{"compound": "BaAgSiGe2", "space_group": "I4mm, #107", "method": "PET-OMat-S (machine-learned potential)", "remark": "without LO-TO splitting", "top zone-centre optical mode [cm⁻¹]": 274}
{"compound": "Al5P2AsN2", "space_group": "I-4m2, #119", "method": "DFT (LDA)", "V/N [A^3/atom]": 16}
{"compound": "zirconium nickel copper silicide ZrNiCuSi2", "space_group": "I-4m2, #119", "method": "TM", "computed band gap [eV]": 0.0}
{"compound": "Zn2Cd2SSe2Te", "space_group": "Amm2, #38", "method": "WC", "computed smallest valence-to-conduction band gap at the same k-point [eV]": 0.299}
{"compound": "cadmium tantalum boride CdTa3B8", "space_group": "P6/mmm, #191", "method": "PET-OMat-S (machine-learned potential)", "V/N [A^3/atom]": 10}
{"compound": "YHBr2", "space_group": "P63/mmc", "system": "+1.2% biaxial strain in the (0001) plane", "method": "r2SCAN+D3(BJ)", "lowest optical phonon frequency at Γ (imaginary shown as negative) [cm⁻¹]": 18.65}
{"compound": "yttrium zirconium tin carbide YZrSnC", "space_group": "P-6m2, #187", "method": "DFT (r2SCAN)", "DOS within ~0.2 eV of EF [states/eV per atom]": 0.293}
{"compound": "niobium nitride NbN", "space_group": "I4_1md, #109", "system": "(001) plane strained biaxially by +1.2%", "method": "hybrid DFT (HSE06)", "computed smallest valence-to-conduction band gap at the same k-point [eV]": 1.110}
{"compound": "Ti-Nb compound Ti3Nb", "space_group": "Amm2, #38", "method": "DFT-PBEsol", "formation enthalpy [eV atom⁻¹]": 0.0}
{"compound": "TaPt2S3Se3", "space_group": "Cm, #8", "method": "r2SCAN+D3(BJ)", "Se–neighbour distance averaged over the 3 closest atoms [Å]": 2.558}
{"compound": "W-V compound W2V3", "space_group": "Fmmm, #69", "method": "AM05", "DOS within ~0.2 eV of EF [states/eV per atom]": 1.031}
{"compound": "Ca-Mg-Cu compound Ca3MgCu2", "space_group": "P4/mmm, #123", "method": "hybrid DFT (HSE06)", "DOS within ~0.4 eV of EF [states/eV per atom]": 0.613, "highest Γ-point phonon frequency of the simulation cell [cm⁻¹]": 202.3}
{"compound": "SnGe2Te3", "space_group": "Cm, #8", "method": "DFT (r2SCAN)", "V/N [A^3/atom]": 30}
{"compound": "Zn2HfO4", "space_group": "C2/m", "method": "DFT (r2SCAN)", "computed band gap [eV]": 3.4}
{"compound": "zirconium vanadium selenide ZrVSe4", "space_group": "C2/m, #12", "method": "r2SCAN+rVV10", "lowest optical phonon frequency at Γ (imaginary shown as negative) [cm⁻¹]": 82.80}
{"compound": "cubic TiAl3", "system": "uniaxial strain ε = +0.5% along [110]", "method": "DFT (r2SCAN)", "lowest optical phonon frequency at Γ (imaginary shown as negative) [cm⁻¹]": 269.2}
{"compound": "Ni4N", "space_group": "Pm-3m", "system": "-2.4% biaxial strain in the (001) plane, other dimensions held", "method": "DFT-PBEsol", "remark": "without LO-TO splitting", "top zone-centre optical mode [cm⁻¹]": 664}
{"compound": "Ti4ZnC2S", "space_group": "P-6m2", "system": "on the lattice of V4ZnC2S", "method": "DFT-PBEsol", "bulk resistivity at room temperature [uOhm cm]": 37}
{"compound": "InGa5ScN7", "space_group": "R3m", "method": "DFT-PBEsol", "single-crystal elastic constant C13 [GPa]": 88.92, "single-crystal elastic constant C33 [GPa]": 343.5, "single-crystal elastic constant C44 [GPa]": 43.87, "νH": 0.319, "longitudinal wave velocity of the polycrystalline aggregate [km/s]": 6.692, "polycrystalline shear wave velocity [km/s]": 3.450}
{"compound": "Zr3Ti3Ge2As", "space_group": "P-62m", "method": "MACE-MPA-0 (machine-learned potential)", "formation enthalpy [eV atom⁻¹]": -0.9}
{"compound": "aluminum gallium tin iodide AlGaSnI6", "space_group": "R3, #146", "system": "uniaxial strain ε = +1% along [1-100]", "method": "DFT (LDA)", "strain-induced change in total energy [meV atom⁻¹]": 0.254, "σ (uniaxial, tension positive) [GPa]": 0.226}
{"compound": "Cd2Si2AsP3", "space_group": "C2, #5", "method": "DFT (r2SCAN)", "computed smallest valence-to-conduction band gap at the same k-point [eV]": 1.532}
{"compound": "Cd3Se2Te", "space_group": "P3m1", "system": "+1.5% biaxial strain in the (0001) plane", "method": "MGGAC", "computed band gap [eV]": 1.4}
{"compound": "IrRhAl2", "space_group": "Fm-3m", "method": "MACE-MPA-0 (machine-learned potential)", "V/N [A^3/atom]": 14}